{"formula": "a free-standing (001) film of 6 cation layers cut from polar orthorhombic (Pca21) Hf0.5Zr0.5O2", "case": "polar axis c, Hf and Zr in alternate planes, 1×2 cell, with 2 × (OH⁻ added on the positive face and H⁺ added on the negative face), doped with 1 Ta for Hf and 1 N for O per 53 Å² cell, dopants in the outermost cation layer at the polarization's positive face", "xc": "LDA on r2SCAN+rVV10 geometries", "remark": "the same calculation in r2SCAN+rVV10 missed its lab check; includes a lasting rearrangement of the host", "ΔE_seg from the slab center, negative if favorable [eV per Ta]": -1.216}
{"formula": "M-phase (P21/c) HfO2 (001) film with 6 layers of metal ions and vacuum on both sides", "case": "2×1 cell, bare, 1 Ta on Hf sites and 1 N on O sites per 53 Å² cell, dopants in the second cation layer", "xc": "r2SCAN on r2SCAN+rVV10 geometries", "remark": "the same calculation in r2SCAN+rVV10 missed its lab check", "ΔE_seg from the slab center, negative if favorable [eV per Ta]": -0.121}